Within GGA-PBEsol, H_i^{0} in Zr4C2NO (space group R-3m) (32-atom cell, μ_i = μ_i(pure element)) is found to have an energy of formation of 0.61 eV.

A neutral N vacancy (site 1 of 4) in Sc3InN4 (space group Cmmm) (32-atom cell, from the pure elements) was studied in SevenNet-l3i5 (machine-learned potential), where its energy of formation equals 2.23 eV.

Within r2SCAN+SOC, Vac_Se^{0} (site 3 of 3) in La8Ge3Se5 (space group R-3m) (32-atom cell, μ_i = μ_i(pure element)) (remark: doubtful: it includes the strain energy of another functional's geometry) is found to have an energy of formation of 5.12 eV.

Within SevenNet-l3i5 (machine-learned potential), Vac_Te^{0} (next to 4 Hg) in CdHg2ZnTe4 (space group R3m) (32-atom cell, μ_i = μ_i(pure element)) is found to have an energy of formation of 1.08 eV.

A neutral F interstitial in Mg2Cd4S3Se3 (space group P2/m) (24-atom cell, from the pure elements) was studied in GGA-PBEsol, where its energy of formation equals -1.67 eV.

S_Cu^{0} in Tl2Cu2ZrS4 (space group C2/m) (27-atom cell, μ_i = μ_i(pure element)) was studied in PET-OMat-S (machine-learned potential), where its energy of formation equals 1.39 eV.

Vac_La^{0} in CaLaN4 (space group C2) (24-atom cell, μ_i = μ_i(pure element)) was studied in r²SCAN, where its energy of formation equals 4.42 eV.

Within PET-OMat-S (machine-learned potential), Vac_P^{0} (site 4 of 5) in InGaAl3P5 (space group Cm) (30-atom cell, μ_i = μ_i(pure element)) is found to have an energy of formation of 3.78 eV.

Within HSE, Vac_Mn^{0} (next to 6 Mn) in Zr3Mn8Ga (space group P3m1) (36-atom cell, μ_i = μ_i(pure element)) (remark: doubtful: it includes the strain energy of another functional's geometry) is found to have an energy of formation of -7.04 eV.

A neutral H interstitial in SrNiH6 (space group R-3m) (32-atom cell, from the pure elements) was studied in TPSS (remark: doubtful: it includes the strain energy of another functional's geometry), where its energy of formation equals 1.11 eV.

Within PET-OMat-S (machine-learned potential), Ca_i^{0} in CaMgCu (space group P31m) (27-atom cell, μ_i = μ_i(pure element)) (remark: doubtful: a label or description may not fit the structure that was computed) is found to have an energy of formation of 2.37 eV.

Within HSE, a neutral Pb vacancy in Pb2SeTe (space group I41/amd) (32-atom cell, from the pure elements) (remark: doubtful: it includes the strain energy of another functional's geometry) is found to have an energy of formation of 2.56 eV.